Within HSE06 on r²SCAN geometries, a Ga atom (bonded to 5 O; to 4 O without the defect; 2.34 Å from the defect) at an O vacancy holding one H (charge +1; as H on metal; the missing O was bonded to 1 In, 2 Ga and 1 Zn; nearest metals Ga at 1.8 Å, Zn at 2.1 Å, In at 2.3 Å, Ga at 2.3 Å and Ga at 3.4 Å) in InGaZnO4 in the amorphous phase (remark: such values missed their lab check; a learned potential made the glass) is found to have a quadrupole coupling C_Q of ⁷¹Ga of 34.0 MHz.